{"formula": "Ge3Si3N8", "sg": "R3", "case": "neutral Ge monovacancy, 28-atom cell, from the pure elements", "xc": "SevenNet-l3i5 (machine-learned potential)", "ΔE_f [eV]": 7.91}
{"formula": "SiO2", "sg": "P6322", "case": "neutral Si vacancy, 36-atom cell, O-rich", "xc": "revPBE+D3", "remark": "doubtful: it includes the strain energy of another functional's geometry", "ΔE_f [eV]": 7.54}
{"formula": "ZrTi3N4", "sg": "Pm-3m", "case": "neutral Ti vacancy, 32-atom cell, from the pure elements", "xc": "LAK", "remark": "doubtful: it includes the strain energy of another functional's geometry", "ΔE_f [eV]": 2.20}
{"formula": "Ga4AlAs2Sb3", "sg": "R3m", "case": "neutral Sb monovacancy (next to 1 Al and 3 Ga), 30-atom cell, from the pure elements", "xc": "optB88-vdW", "remark": "doubtful: it includes the strain energy of another functional's geometry", "ΔE_f [eV]": 2.03}